substitutional O at the N site in an amorphous HfO₂ stack between TiN(001) electrodes with 5.2 extra O/nm², within the electrode, d = 4.3 Å from interface 1, site with 6 Ti bonds, 8.6×10¹³ cm^-2 by LAK (remark: one site in one model; not checked against measurements) → defect formation energy at the electrode Fermi level, referenced to O₂ and N₂ molecules -1.62 eV